formula  system  theory  remark  ground-state Bader charge of O [e]  Bader charge on core-ionised O, counting the hole's positive charge [e]
bare monoclinic HfO2(001)  surface O atom (bonded to 3 Hf; 2.7 Å below the adsorbate-free surface's top heavy atom) beside intact adsorbed SiMe3(NMe2), coverage 0.95 per nm²  r2SCAN on r2SCAN+rVV10 geometries  the surface is metastable, as it has a lower form; a bond of the surface opens  -1.31  -0.79